DFT results

YbMg2Sb2 in P-3m1 by MACE-MPA-0 (machine-learned potential) → ΔEf -0.71 eV/atom
Sc3Zr in P4/mmm by r2SCAN+rVV10 (remark: doubtful: it includes the strain energy of another functional's geometry) → ΔEf 0.04 eV/atom
Cs5AuO2Se in P4/mmm by HSE06 (remark: doubtful: it includes the strain energy of another functional's geometry) → ΔEf -1.04 eV/atom
VSn2S3Se3 in R3 by r2SCAN (remark: doubtful: it includes the strain energy of another functional's geometry) → ΔEf -0.54 eV/atom
ZrWO4 in Pc by PBEsol → ΔEf -2.57 eV/atom
ilmenite-type CdSnO3 by r2SCAN+rVV10 → ΔEf -1.71 eV/atom
MgCuP in F-43m by PET-OMAD-S (machine-learned potential) → ΔEf -0.37 eV/atom
Ti2AgH2 in I4/mmm by OFR2 → ΔEf -0.27 eV/atom
In3YSb2Se6 in Cm by MACE-MPA-0 (machine-learned potential) → ΔEf -0.62 eV/atom
Gd2Mn2Si5Ge in Amm2 by r2SCAN → ΔEf -0.36 eV/atom
CsRbK2ZnP2 in R3m by PBEsol → ΔEf -0.37 eV/atom
MgCd4Hg3Te8 in P3m1 by PBEsol → ΔEf -0.34 eV/atom